Computed values

## monoclinic SnZrHf₂Se₇S (space group Cm, No. 8)
r2SCAN+rVV10 results
ρ_calc: 6.144 g/cc
average nearest-neighbor distance: 2.637 Å
a: 13.09 Å
b lattice parameter: 7.542 Å
length of lattice vector c: 7.668 Å
β angle of the conventional unit cell: 124.7 °

## tetragonal InScYN₃ (space group P4/nmm, No. 129)
r2SCAN results
formation energy per atom: -1.3 eV atom⁻¹